Calculated properties

Task: estimate the r2SCAN result for a (101)-oriented BiOSe surface (I4/mmm) (terminated by Bi over O, from the bulk band edges).
Answer: CBM depth below vacuum 3.49 eV

Task: estimate the r2SCAN result for a (101)-oriented Sr$_3$Al$_2$Sn$_2$ surface (Immm) (terminated by half a plane of Sr over Sn).
Answer: isotropic surface stress f (tensile positive) 0.9 N/m

Task: estimate the r2SCAN with HSE06 band edges result for $\mathrm{V_{O}}$ in monoclinic Sr$_2$CaWO$_6$ (on the 4e position, fractional coordinates 0.27, 0.73, 0.45) (remark: further charges may be stable).
Answer: ε(+2/+1) − E$_v$ 3.57 eV, E$_c$ − ε(+2/+1) 1.06 eV, ε(+1/0) − E$_v$ 4.20 eV and E$_c$ − ε(+1/0) 0.43 eV

Task: estimate the r2SCAN result for a random alloy of BiLaO2Te (I4/mmm).
Answer: alloy mixing energy E$_{mix}$ 7.6 meV per atom, solid-solution interaction parameter W 0.076 eV per shared site, theoretical density 7.87 g/cm^3 and relative volume of mixing ΔV$_{mix}$/V$_{Vegard}$ 0.1 %